Computed values

Q: What does AMSET without the carriers' screening of phonons (r²SCAN's bands fitted to HSE06's, with spin-orbit coupling) give for orthorhombic Si4TeS2 (Pmn2_1, No. 31) (temperature: 900, bands: hse06, carriers: holes, doping: 19)?
A: The hole POP scattering rate at 900 K (undoped crystal) is 113.9 per ps and the thermoelectric power from AMSET for 10¹⁹ holes/cm³ at 900 K is 469 uV/K.

Q: What does AMSET without the carriers' screening of phonons (r²SCAN's bands fitted to HSE06's, with spin-orbit coupling) give for triclinic K2NaAl3Sn15 (P1, No. 1) (temperature: 900, bands: hse06, carriers: holes, doping: 19)?
A: The hole POP scattering rate at 900 K (undoped crystal) is 60.6 per ps and the thermoelectric power from AMSET for 10¹⁹ holes/cm³ at 900 K is 476 uV/K.